formula, case, method, remark, +3/+2 trap level above the GaAs valence band edge [eV]
an As vacancy near the interface of Al2O3 on As-terminated GaAs(001), "3.6 Å into the GaAs from interface 1, the upper As-terminated (001) face of GaAs against Al2O3, at a site bonded to 4 Ga", HISS, one site in one model; a metastable level in HSE06; the same calculation in HSE06 missed its lab check, 0.44